{"compound": "FeCoB2", "space_group": "Pmc2_1", "method": "r2SCAN meta-GGA", "average Bader charge of Fe [e]": 0.52, "average Bader charge of Co [e]": 0.24, "average Bader charge of B [e]": -0.38}
{"compound": "GaCr3N2", "space_group": "Cmcm", "method": "r2SCAN meta-GGA", "average Bader charge of Ga [e]": -0.55, "average Bader charge of Cr [e]": 1.24, "average Bader charge of N [e]": -1.59}
{"compound": "TiPt8Zn2", "space_group": "C2/m", "method": "r2SCAN meta-GGA", "average Bader charge of Ti [e]": 1.70, "average Bader charge of Pt [e]": -0.39, "average Bader charge of Zn [e]": 0.71}
{"compound": "Rh2Zn13", "space_group": "P-1", "method": "r2SCAN meta-GGA", "average Bader charge of Rh [e]": -0.73, "average Bader charge of Zn [e]": 0.11}
{"compound": "CsLi2YI6", "space_group": "P1", "method": "r²SCAN+rVV10", "average Bader charge of Cs [e]": 0.84, "average Bader charge of Li [e]": 0.90, "average Bader charge of Y [e]": 1.99, "average Bader charge of I [e]": -0.77}
{"compound": "Cs2MnSnSe4", "space_group": "Fddd", "method": "r²SCAN+rVV10", "average Bader charge of Cs [e]": 0.81, "average Bader charge of Mn [e]": 1.07, "average Bader charge of Sn [e]": 1.20, "average Bader charge of Se [e]": -0.97}
{"compound": "SnV2(P2O7)2", "space_group": "P1", "method": "r²SCAN+U", "average Bader charge of Sn [e]": 1.59, "average Bader charge of V [e]": 2.08, "average Bader charge of P [e]": 3.89, "average Bader charge of O [e]": -1.52}
{"compound": "NdIr2B2", "space_group": "Fddd", "method": "r2SCAN meta-GGA", "average Bader charge of Nd [e]": 1.70, "average Bader charge of Ir [e]": -0.90, "average Bader charge of B [e]": 0.05}
{"compound": "MgZnGeO4", "space_group": "Imma", "method": "r2SCAN meta-GGA", "average Bader charge of Mg [e]": 1.76, "average Bader charge of Zn [e]": 1.37, "average Bader charge of Ge [e]": 2.45, "average Bader charge of O [e]": -1.40}
{"compound": "Ti4C2SbS", "space_group": "P-6m2", "method": "r2SCAN meta-GGA", "average Bader charge of Ti [e]": 1.58, "average Bader charge of C [e]": -2.06, "average Bader charge of Sb [e]": -0.91, "average Bader charge of S [e]": -1.29}
{"compound": "Sc5Co2Al4", "space_group": "Pbam", "method": "r2SCAN meta-GGA", "average Bader charge of Sc [e]": 1.38, "average Bader charge of Co [e]": -1.85, "average Bader charge of Al [e]": -0.80}
{"compound": "Sc2O3", "space_group": "R-3", "method": "r2SCAN meta-GGA", "average Bader charge of Sc [e]": 2.08, "average Bader charge of O [e]": -1.39}
{"compound": "Zn5Ga12Al2", "space_group": "C2/m", "method": "r2SCAN meta-GGA", "average Bader charge of Zn [e]": -0.10, "average Bader charge of Ga [e]": -0.12, "average Bader charge of Al [e]": 0.96}
{"compound": "Y4InGa12", "space_group": "Im-3m", "method": "r2SCAN meta-GGA", "average Bader charge of Y [e]": 1.60, "average Bader charge of In [e]": -0.01, "average Bader charge of Ga [e]": -0.53}
{"compound": "Ba4Bi3FeO12", "space_group": "Im-3m", "method": "r²SCAN+U", "average Bader charge of Ba [e]": 1.60, "average Bader charge of Bi [e]": 2.34, "average Bader charge of Fe [e]": 1.91, "average Bader charge of O [e]": -1.28}
{"compound": "Sc6SnSi2", "space_group": "Immm", "method": "r2SCAN meta-GGA", "average Bader charge of Sc [e]": 1.10, "average Bader charge of Sn [e]": -2.39, "average Bader charge of Si [e]": -2.12}
{"compound": "Nb2V3Ir", "space_group": "P63/mmc", "method": "r2SCAN meta-GGA", "average Bader charge of Nb [e]": 0.79, "average Bader charge of V [e]": 0.28, "average Bader charge of Ir [e]": -2.44}
{"compound": "Nb4CuC2S", "space_group": "P-6m2", "method": "r2SCAN meta-GGA", "average Bader charge of Nb [e]": 1.47, "average Bader charge of Cu [e]": -0.85, "average Bader charge of C [e]": -1.89, "average Bader charge of S [e]": -1.26}
{"compound": "Nb2Rh9Zn", "space_group": "P4/mmm", "method": "r2SCAN meta-GGA", "average Bader charge of Nb [e]": 1.52, "average Bader charge of Rh [e]": -0.39, "average Bader charge of Zn [e]": 0.49}
{"compound": "Sc2NiGe3", "space_group": "Cm", "method": "r2SCAN meta-GGA", "average Bader charge of Sc [e]": 1.50, "average Bader charge of Ni [e]": -0.67, "average Bader charge of Ge [e]": -0.77}
{"compound": "C20H20AgF6N4Sb", "space_group": "I-4", "method": "r²SCAN+rVV10", "average Bader charge of Ag [e]": 0.61, "average Bader charge of Sb [e]": 3.39, "average Bader charge of C [e]": 0.19, "average Bader charge of N [e]": -1.31, "average Bader charge of H [e]": 0.09, "average Bader charge of F [e]": -0.73}
{"compound": "NaAlGe", "space_group": "P4/nmm", "method": "r2SCAN meta-GGA", "average Bader charge of Na [e]": 0.82, "average Bader charge of Al [e]": 1.64, "average Bader charge of Ge [e]": -2.46}
{"compound": "CsNa2VSe4", "space_group": "I-42m", "method": "r²SCAN+rVV10", "average Bader charge of Cs [e]": 0.78, "average Bader charge of Na [e]": 0.86, "average Bader charge of V [e]": 1.49, "average Bader charge of Se [e]": -0.99}
{"compound": "ThAg5", "space_group": "F-43m", "method": "r2SCAN meta-GGA", "average Bader charge of Th [e]": 1.80, "average Bader charge of Ag [e]": -0.36}